Simulation summary

## hydrogen interstitial defect in amorphous In-Ga-Mg oxide of metal composition In:Ga:Mg = 1:1:1, Δμ = 0 relative to ½H2, EF = CBM, sample 2 with 154 atoms
HSE06 results
remark: a learned potential made the glass; not checked against measurements
formation energy at the most stable site in charge state +1: -0.48 eV
lowest formation energy over sites at charge -1, considering only hydride configurations at -1: 0.50 eV